First-principles data

compound, space group, theory, maximum directional lattice thermal conductivity at 300 K from the Boltzmann transport equation with r2SCAN [W m⁻¹ K⁻¹]
Al2BiAs, "I-42d, No. 122", r2SCAN+rVV10, 20.43
Sr4PdO6, R-3c, DFT (r2SCAN), 4.46
BaGe3O4, "P-62c, No. 190", DFT (r2SCAN), 12.98
Ca3VN3, "Cmcm, No. 63", DFT (r2SCAN), 9.83